Within rev-vdW-DF2//r2SCAN+rVV10, the reaction N-H* + Si(nPr)Cl3 → N-Si(nPr)Cl2* + HCl (Si(nPr)Cl3 = trichloro(propyl)silane) on a-Si$_{3}$N$_{4}$ with an areal density of 4.3 per nm² for NH$_{2}$ and 4.3 per nm² for NH (lateral cell area: 1.16 nm²) (remark: not checked against measurements; its edge-sharing tetrahedra may be unusually reactive; one patch of a glass that a learned potential made; the slab has a lower form) is found to have a ΔE$_{rxn}$ (separated reactants → adsorbed products) of -0.26 eV, a ΔE, separated reactants → separated products of -0.01 eV and a product desorption energy of 0.26 eV.
Within r2SCAN+rVV10//rev-vdW-DF2, the reaction HCOOH* → HCO* + OH* on Ru(10-15) (remark: not checked against measurements) is found to have a reaction energy with each species adsorbed separately of -1.16 eV.
Within RPBE//rev-vdW-DF2, scission of surface-bound CHCHCC into surface-bound CHCHC and a carbon adatom on the Al termination of Al$_{3}$Ti(110) (remark: not checked against measurements) is found to have a reaction energy with each species adsorbed separately of 0.71 eV.
Within RPBE//rev-vdW-DF2, the elementary step CHCHCCHCHO* + O* → CHCHCCHCO* + OH* on Cu(111) (remark: not checked against measurements) is found to have a reaction energy with each species adsorbed separately of -0.06 eV.
The reaction CH3* → CH2* + H* (decomposition of an adsorbed fragment; the group's H moves to a surface C atom that is two bonds from its site) at two neighbouring top atoms (C-CH3 and bare C) on otherwise H-covered 4H-SiC(000-1) (0.98 nm² cell) was studied in ωB97M-V//r2SCAN+rVV10 with a CCSD(T) cluster correction (remark: not checked against measurements), where its reaction energy equals -0.20 eV.
Within RPBE//r2SCAN+rVV10, the reaction OH* + AcOH → OAc* + H2O (AcOH = acetic acid) on disordered RuO$_{2}$ on Ru(0001) with an OH density of 3.8 nm⁻² (ruthenium native-oxide model) (lateral cell area: 1.57 nm²) (remark: not checked against measurements; its electronic state is in doubt; one patch of a glass that a learned potential made; the path is probably at a poor site) is found to have a ΔE$_{rxn}$ (separated reactants → adsorbed products) of 0.11 eV, a ΔE, separated reactants → separated products of 0.27 eV and a product desorption energy of 0.16 eV.
Within rev-vdW-DF2//r2SCAN+rVV10, the reaction Ru(EtCp)2 → C14H17Ru* + H* (by C-H scission, on the surface's metal atoms; Ru(EtCp)2 = bis(ethylcyclopentadienyl)ruthenium) at a full inhibitor layer of acetylacetone (enol) (bound by Hacac → C5H7O2* + ½ H2; 3.4 per nm²), less one molecule per cell, on pristine TiN(100) (lateral cell area: 1.78 nm²) (remark: not checked against measurements; a product has no bond to the surface, and might desorb) is found to have a ΔE$_{rxn}$ (separated reactants → adsorbed products) of 1.17 eV.
Within RPBE//rev-vdW-DF2, CH$_{3}$CHCH$_{2}$* formation via H* + Pt(CH$_{2}$CHCH$_{2}$)* → CH$_{3}$CHCH$_{2}$* + Pt* on silicon-terminated PtSi(011) (axis convention b < a < c) (remark: this method puts whole depositions too far uphill) is found to have a reaction energy with each species adsorbed separately of 0.26 eV.
The reaction O-SiH2(NEt2)* + H → O-SiH2* + HNEt2 (ligand's removal by a hydrogen atom; following O-H* + SiH2(NEt2)2 → O-SiH2(NEt2)* + HNEt2; the grafted Si is bonded to one O of the surface) on silanol-terminated SiO$_{2}$(101) in the α-cristobalite structure, α$_{OH}$ = 4.9 OH/nm² (single silanols only) (1.63 nm² slab cell) was studied in HSE06-D3(BJ)//r2SCAN+rVV10 (remark: not checked against measurements), where its energy of reaction between isolated reactants and isolated products equals 0.29 eV.
Within r2SCAN+rVV10//rev-vdW-DF2, CH$_{2}$CO* → CH$_{2}$C* + O* on Mo(110) (remark: not checked against measurements) is found to have a reaction energy with each species adsorbed separately of -1.73 eV.
Within r2SCAN+rVV10//rev-vdW-DF2, the reaction CH3C(O)CHC(CH2)O* → CH2C(O)CHC(CH2)O* + H* on Ni/Si-terminated NiSi(010) (axes b < a < c) (remark: not checked against measurements) is found to have a reaction energy with each species adsorbed separately of -0.04 eV.
Within r2SCAN+rVV10//rev-vdW-DF2, the reaction BOH* → OH* + B* on W(110) (remark: not checked against measurements) is found to have a reaction energy with each species adsorbed separately of -0.12 eV.
Within r2SCAN+rVV10//rev-vdW-DF2, F atom transfer from adsorbed SiH$_{3}$F to the Si-terminated C54-TiSi$_{2}$(111) surface, leaving SiH$_{3}$* (remark: not checked against measurements) is found to have a reaction energy with each species adsorbed separately of 0.05 eV.
Al(C$_{2}$H$_{5}$)$_{3}$Br(ads) + TiBr$_{3}$(ads) → Al(C$_{2}$H$_{5}$)$_{2}$Br(ads) + Ti(C$_{2}$H$_{5}$)Br$_{3}$(ads) on Al-terminated γ-TiAl(110) was studied in RPBE//rev-vdW-DF2 (remark: this method puts whole depositions too far uphill; may include the slab's own magnetism), where its reaction energy with each species adsorbed separately equals -0.25 eV.
Within rev-vdW-DF2//r2SCAN+rVV10, the reaction O-H* + Hf(NMe2)4 → O-Hf(NMe2)3* + HNMe2 (Hf(NMe2)4 = tetrakis(dimethylamido)hafnium) at a full inhibitor layer of (dimethylamino)trimethylsilane (bound by SiMe3(NMe2) + H* → SiC3H9* + C2H7N; 2.5 per nm²) on amorphous HfO$_{2}$ with 6.7 OH/nm² (lateral cell area: 1.19 nm²) (remark: not checked against measurements; a surface atom is drawn up, over an unknown barrier; one patch of a glass that a learned potential made) is found to have a ΔE$_{rxn}$ (separated reactants → adsorbed products) of -0.24 eV and a ΔE, separated reactants → separated products of -0.01 eV.
cyclo[CCCH$_{2}$CHCHCCHCH](ads) + O(ads) → cyclo[CCCHCHCCHCHCH](ads) + OH(ads) on Rh(111) was studied in rev-vdW-DF2 (remark: not checked against measurements), where its reaction energy with each species adsorbed separately equals -0.03 eV.
Within rev-vdW-DF2, the reaction H2* + Cl* → HCl* + H* on Mo/Si-terminated tetragonal MoSi2(110) (remark: not checked against measurements) is found to have a reaction energy with each species adsorbed separately of 1.31 eV.
Within r2SCAN+rVV10//rev-vdW-DF2, the splitting of Si$_{2}$H$_{6}$* into 2 SiH$_{3}$* on the IrSi(011) slab terminated by Si atoms (axes ordered b < a < c) (remark: not checked against measurements) is found to have a reaction energy with each species adsorbed separately of -2.95 eV.
Within RPBE//rev-vdW-DF2, CH$_{2}$NH* → CHNH* + H* on the N-terminated ε-TaN(10$\bar{1}$1) surface (remark: not checked against measurements) is found to have a reaction energy with each species adsorbed separately of -0.53 eV.
Within RPBE//rev-vdW-DF2, the reaction cod* + O* → cyclo[CCH2CH2CHCHCH2CH2CH]* + OH* on Ir(111) (cod: 1,5-cyclooctadiene) (remark: not checked against measurements) is found to have a reaction energy with each species adsorbed separately of -0.15 eV.
the reaction AlH(CH3)2* + CoCl2* → AlH(CH3)2Cl* + CoCl* on Al/Co-terminated CoAl(110) was studied in rev-vdW-DF2 (remark: this method puts whole depositions too far uphill; the program warned about an electronic state), where its reaction energy with each species adsorbed separately equals 0.01 eV.
Within RPBE//rev-vdW-DF2, the reaction Ru(acac)(CO)* → Ru(acac)* + CO* on Al-terminated RuAl(100) (acac: acetylacetonate) (remark: this method puts whole depositions too far uphill) is found to have a reaction energy with each species adsorbed separately of 1.17 eV.
the dissociation of Al(acac)* into Al* and acac* on Ni(111) (acac: acetylacetonate) was studied in rev-vdW-DF2 (remark: this method puts whole depositions too far uphill), where its reaction energy with each species adsorbed separately equals 1.46 eV.
Within rev-vdW-DF2, CH$_{3}$NCH$_{2}$_ads → CH$_{3}$NCH_ads + H_ads on silicon-terminated CoSi$_{2}$(111) (remark: not checked against measurements) is found to have a reaction energy with each species adsorbed separately of -0.07 eV.
Within rev-vdW-DF2, the elementary step CH$_{3}$N* + * → CH$_{3}$* + N* on θ-CuAl$_{2}$(001) with Al termination (remark: not checked against measurements) is found to have a reaction energy with each species adsorbed separately of -0.11 eV.
The reaction Si2H5* + H* → SiH2* + SiH4(g) (elimination from an adsorbed fragment; the group's SiH3 leaves with the other site's H) at two neighbouring atoms of a step's edge (Si-Si2H5 and Si-H) on otherwise H-terminated Si(001)-(2×1) with nonrebonded SB steps (4.73 nm² slab cell) was studied in HSE06-D3(BJ)//r2SCAN+rVV10 with a ωB97M-V cluster correction (remark: not checked against measurements), where its reaction energy to the separated products equals 1.23 eV and its reaction energy to the adsorbed products, before desorption equals 2.43 eV.
the reaction Ni(CH3NC(CH3)NCH2)(Me-amd)* → Ni(Me-amd)* + CH3NC(CH3)NCH2* on Ni-terminated δ-Ni2Si(100) (axes b < a < c) (Me-amd: N,N'-dimethylacetamidinate) was studied in rev-vdW-DF2 (remark: this method puts whole depositions too far uphill), where its reaction energy with each species adsorbed separately equals -0.28 eV.
Within RPBE//rev-vdW-DF2, CH$_{2}$CH(ads) → C$_{2}$H$_{2}$(ads) + H(ads) on Si-terminated RhSi(011) (MnP type, axes b < a < c) (remark: not checked against measurements) is found to have a reaction energy with each species adsorbed separately of 0.26 eV.
Within rev-vdW-DF2//r2SCAN+rVV10, the reaction Cl* + H* → HCl(g) (recombinative desorption; both atoms leave one Ge atom) with both atoms from the first of two neighbouring top atoms that aren't dimerised (GeH-Cl and GeH-H) on H-terminated Ge(001)-(2×1) except at the reaction site (2.56 nm² slab cell) (remark: not checked against measurements) is found to have a reaction energy to the separated products of 1.18 eV, a reaction energy to the adsorbed products, before desorption of 1.00 eV and an E$_{des}$ of the gaseous product of 0.18 eV.
the reaction Ni(CH3C(O)CC(CH3)O)(acac)* → Ni(acac)* + CH3C(O)CC(CH3)O* on Al/Ni-terminated NiAl(110) (acac: acetylacetonate) was studied in optB88-vdW//rev-vdW-DF2 (remark: this method puts whole depositions too far uphill), where its reaction energy with each species adsorbed separately equals 0.18 eV.
the reaction SiO* → O* + Si* on Al/Rh-terminated RhAl(110) was studied in optB88-vdW//rev-vdW-DF2 (remark: not checked against measurements), where its reaction energy with each species adsorbed separately equals 0.45 eV.
the TiSi(210) surface reaction SiBrI* → SiI* + Br* (Si-terminated slab, cell edges b < c < a) was studied in r2SCAN+rVV10//rev-vdW-DF2 (remark: not checked against measurements), where its reaction energy with each species adsorbed separately equals 0.08 eV.